Simulation summary

crystal & space group & case & method & remark & result \\
\hline
α-GaN & - & Si$_\text{N}$, total magnetic moment 0 μB for q = +3 and 1 μB for q = +2 & HSE & it has rearranged away from the named sites; one charge is never the lowest (negative U); the same atoms are lower as another defect & (3+/2+) level relative to the valence band maximum 1.48 eV; (3+/2+) level's depth below the conduction band minimum 1.74 eV \\
gas-phase dissociative electron attachment e⁻ + InEt(hmds) → InEt⁻ + hmds & - & hmds: bis(trimethylsilyl)amido & ωB97M-V//ωB97X-D3(BJ) & not checked against measurements & thermodynamic energy threshold E$_{thr}$ at 0 K 1.96 eV \\
Si(111) surface whose outermost atoms are each bonded to one terminal H & - & ordered monolayer of the alkyne C10H18 (Si-H* + R-C≡CH → Si-CH=CHR*, R = octyl), 3.13 molecules/nm², 2 per cell & optB88-vdW on rev-vdW-DF2 geometries & this kind of calculation missed its lab check; such changes were mostly too negative & work function change upon coating (vacuum level shift, no band bending) -0.91 eV \\
gas-phase reaction Zn(OiPr)2 + H2O → Zn(OH)(OiPr) + iPrOH & - & - & ωB97M-V//PBE0-D3(BJ) & not checked against measurements; the saddle lies below the separated products; the reactants first form a complex; the barrier from the reactants' complex may be much higher & apparent enthalpy barrier of the single step at 298 K, relative to infinitely separated reactants -23.1 kJ mol⁻¹; ΔG^‡ at 298 K, 1 bar for one step, referenced to isolated reactants 24 kJ mol⁻¹; ΔG^‡ at 500 K, 1 bar for one step, referenced to isolated reactants 57 kJ mol⁻¹; ΔG^‡ at 700 K, 1 bar for one step, referenced to isolated reactants 89 kJ mol⁻¹ \\
initially bare Al(110), after adsorbing 6.7 H per nm² & - & 0.90 nm² cell & r2SCAN+rVV10 & a rebuilt layer, which a real surface needn't reach; from a provisional projection & initial-state average ICOHP of the back bonds to Al left unbroken, for surface Al that gains 1 added H neighbors -2.07 eV; back-bond strength as mean ICOHP after modification, intact Al–Al bonds of surface Al bonded to 1 added H -1.93 eV \\
amorphous multicomponent oxide with In, Ga and Zn cations in a mole ratio of 10:1:1 & - & O atom (bonded to 3 In and 1 Ga; 2.68 Å from the defect) at interstitial H (charge +1; as a hydroxyl; nearest metals In at 2.5 Å, In at 2.6 Å, In at 2.7 Å, In at 2.9 Å and In at 3.1 Å) & r²SCAN & such values missed their lab check; a learned potential made the glass; includes a lasting rearrangement of the glass & C_Q(¹⁷O) -2.18 MHz; electric field gradient asymmetry parameter 0.68 \\
H-transfer step from adsorbed CH$_3$C(CH$_3$)NH to the W(110) surface, CH$_3$C(CH$_3$)NH* → CH$_3$C(CH$_3$)N* + H* & - & - & rev-vdW-DF2 & not checked against measurements & energy of reaction with all species adsorbed separately -1.04 eV \\
diamond (C) & - & (O$_\text{C}$ + O$_\text{C}$) complex, minimum-energy configuration at every charge state & r²SCAN & - & ΔV$_{rel}$ (q = +2, E$_F$ = E$_V$) 3.0 Å³; relaxation volume in charge state +2 with the Fermi level at the conduction band minimum 4.7 Å³; linear strain dependence of the formation energy under in-plane biaxial tension on (001), defect charge +2, Fermi level pinned at the valence band edge -152 meV/%; strain sensitivity of the defect formation energy under [110] uniaxial tensile stress, signed minimum over orientations (q = +2, Fermi level at VBM) -170 meV/%; maximum strain derivative of the defect formation energy over orientations, uniaxial tension along [110], charge state +2, Fermi level at the VBM 20 meV/% \\
h-BN & P63/mmc & Re on B's site & r2SCAN+rVV10 & - & Bader charge on Re for defect charge state q = +2 1.99 e; Bader charge on Re for defect charge state q = +1 1.73 e; Bader charge on Re for defect charge state q = 0 1.49 e; Bader charge on Re for defect charge state q = -1 1.25 e \\
the gas-phase dissociation CHF=CH⁻ → CHFC + H⁻ & - & parent molecule: 2-fluorovinyl radical & ωB97M-V//ωB97X-D3(BJ) & not checked against measurements & D(0 K) 4.76 eV \\
amorphous In-Ga-O with In:Ga = 1:5 & - & O atom (of a hydroxyl; neighbours Ga at 1.86 Å (which has 4 O), Ga at 1.96 Å (5 O); H at 0.982 Å; 0.98 Å from the defect) at interstitial H (charge +1; as a hydroxyl; nearest metals Ga at 2.3 Å, Ga at 2.4 Å, Ga at 2.5 Å, Ga at 2.8 Å and Ga at 3.4 Å) & LAK on r2SCAN geometries & such values missed their lab check; a learned potential made the glass; includes a lasting rearrangement of the glass & C_Q(¹⁷O) 7.12 MHz; electric field gradient asymmetry parameter 0.42 \\
thermal ALD of MoSi2 on Si-terminated tetragonal MoSi2(112) from Mo(N(CH3)2)4, then SiH4 & - & doses: 10 Pa for 2 s then 100 Pa for 10 s, with 5 s purges & a mean-field microkinetic model on rev-vdW-DF2 (worse than guessing on published processes) & this model missed its lab check; growth from the precursor alone may be false; the model has no sink for the precursor's carbon, so any that stays limits growth; unlimited, CVD-like growth from an endless supply of gas, with solid Si3N4 favoured & net Mo gain per ALD cycle at a substrate temperature of 200 °C 2.2 atoms/nm²; net Si gain per ALD cycle at a substrate temperature of 200 °C 4.3 atoms/nm² \\
unsupported 6-cation-layer HfO$_2$ (110) slab cleaved from the tetragonal P42/nmc phase & - & reference cell for hkl: 3.6 × 3.6 × 5.2 Å, O → NH substitutions per face: 1 per 26 Å² & LDA on r2SCAN+rVV10 geometries & not checked against measurements; the film left that phase as it relaxed, and what it became depends on the search & slab excess energy over the bulk crystal and isolated NH$_3$ and H$_2$O at 0 K, divided by the combined area of both faces 2.358 J/m²; energy measured from bulk monoclinic (P21/c) and reservoirs of free NH$_3$ and H$_2$O at 0 K 752.4 meV per cation \\
SiH$_3$Cl adsorbate on a fluorinated α-Al$_2$O$_3$(0001) slab, 15.3 bridging F atoms/nm² & - & molecular adsorbate, areal density 0.73 nm⁻² & r2SCAN+rVV10 & - & E$_{def}$(surface) 0.00 eV; distortion energy of the adsorbate, E$_{dist}$,ads 0.00 eV; interaction energy of the deformed adsorbate and surface -0.23 eV; nonlocal dispersion contribution to the adsorption energy -0.16 eV; change in vibrational zero-point energy (ZPE) due to adsorption 0.02 eV; highest adsorbate harmonic frequency 2263 cm-1 \\
gas-phase dissociative ionization e⁻ + SiF(OEt) → Si(OEt)⁺ + F + 2 e⁻ & - & - & r2SCAN-D4//ωB97X-D3(BJ) & not checked against measurements & thermodynamic energy threshold E$_{thr}$ at 0 K 12.64 eV \\
H_O in a-GaZnO (Ga:Zn = 2:1) & - & mean over sites, Fermi level at the conduction band minimum, against ½O$_2$ and ½H$_2$ & DD-PBE0 & a learned potential made the glass; not checked against measurements; some of its traps are shallow in r2SCAN, and may ionise in a larger cell & defect formation energy E^f[X^q] for q = -1 3.92 eV \\